First-principles data

At the PBEsol level, Si: silicon with 1 P added and 3 Si removed, in charge state −1, structure 8d40e9 shows an E − E<sub>start</sub> of 0.00 eV.